Simulation summary

According to r2SCAN on r2SCAN+rVV10 geometries, a surface Pt atom (bonded to H and 9 Pt; 0.1 Å above the adsorbate-free surface's top heavy atom; one of 3 alike) beside the adsorbed product of the step OMe* → H2C=O* + H* (earlier: OMe is adsorbed alone) on clean Pt(111) surface (coverage 0.94 per nm²) (remark: the program warned about the relaxation's electronic state; the product may have lower forms) has a Bader charge of Pt (ground state) of -0.02 e and a Bader charge of Pt (with the core hole, counting its charge) of 0.04 e.

At the r2SCAN on HSE06 geometries level, Ca<sub>Al</sub>-V<sub>O</sub> in sapphire (aluminum oxide) (charge 0, spin 1/2, about C1 symmetry, nucleus: Ca with 5 O at 2.09 to 2.44 Å, part of the defect, 3.03 Å from the atom with the most spin) shows a quadrupole coupling eQVzz/h of ⁴³Ca of -4.65 MHz and a net spin on the atom (in its Voronoi cell) of 0.185 electrons.

At the r2SCAN+rVV10 level, a Mo-site Nb next to a Te-site O in an unsupported 2H-MoTe<sub>2</sub> monolayer (remark: the carrier is lower when delocalised; such values missed their lab check) shows a transition level above valence band (+1/0) of -0.26 eV, a transition level below conduction band (+1/0) of 1.44 eV and a transition level relative to the vacuum level (+1/0) of -5.34 eV.

At the r2SCAN on r2SCAN+rVV10 geometries level, an F atom (in F4Mo; bonded to Mo, and to Ta of the surface; one of 2 alike) of reacted MoF6 (split into F4Mo (on Ta) and 2 × F (on Ta)) on bare θ-TaN(0001), ending in Ta (coverage 1.12 per nm²) (remark: the surface is metastable, as it has a lower form; other products may be lower) shows a Bader charge of F (ground state) of -0.71 e, a Bader charge of F (with the core hole, counting its charge) of -0.05 e, an adsorbate's gain of Bader electrons with the core hole (which overstates the charge transfer) of 0.60 and a range of the initial-state F 1s shifts over the like atoms (highest less lowest) of 0.08 eV.

At the r2SCAN meta-GGA level, a Ga atom (bonded to 4 O; 3.59 Å from the defect) at an O vacancy with one H 2.6 Å away (charge -1; as H on metal; the missing O was bonded to 4 Zn; the metals nearest to the vacant site are Zn at 1.5 Å, Zn at 1.6 Å, Zn at 1.8 Å, Zn at 2.1 Å and Zn at 3.5 Å) in amorphous GaZnO_x (Ga/Zn = 1/2) (remark: not checked against measurements; a learned potential made the glass; metals trap two of the electrons, and in HSE06 such forms are almost never as stable as charge +1; without the cell's charged background, about 0.2 eV higher per unit of positive charge; with the core hole its sign may differ) shows an initial-state Ga 1s binding-energy shift (relative to its element's mean in the defect-free film) of -0.05 eV and an initial-state Ga 1s binding-energy shift (relative to the same atom without the defect) of -0.06 eV.

At the transition-state theory with Eckart tunneling on r2SCAN-D4//ωB97X-D3(BJ) level, SiHCl<sub>2</sub>OH + H<sub>2</sub>O → SiCl<sub>2</sub>(OH)<sub>2</sub> + H<sub>2</sub> (gas-phase protonolysis) (remark: the same calculation in ωB97M-V missed its lab check on rates) shows a log10 of the rate constant in cm³ molecule⁻¹ s⁻¹ (100 °C, high-pressure limit) of -30.0, a log10 of the rate constant in cm³ molecule⁻¹ s⁻¹ (200 °C, high-pressure limit) of -26.7, a log10 of the rate constant in cm³ molecule⁻¹ s⁻¹ (300 °C, high-pressure limit) of -24.5 and a log10 of the rate constant in cm³ molecule⁻¹ s⁻¹ (400 °C, high-pressure limit) of -22.9.

At the ωB97X-D3(BJ) level, the reactant complex of the gas-phase oxidative addition MoHCp(CO)2 + CH3CH2I → MoH(C2H5)CpI(CO)2 (singlet) shows an entropy at 298 K and 1 bar relative to the separated reactants of -173.3 J/(mol K) and a total Hirshfeld charge on the first reactant's atoms of -0.21 e.

At the r2SCAN ΔSCF on r2SCAN+rVV10 geometries level, an O atom (bonded to O and Hf of the surface; accepting an H bond from O) of adsorbed atomic O on hydroxylated monoclinic HfO2(001), with 7.6 bridging OH per nm² (coverage 0.95 per nm²) (remark: not checked against measurements) shows an initial-state part of the O 1s shift (relative to O bonded to 2 H in gaseous H2O) of 0.69 eV.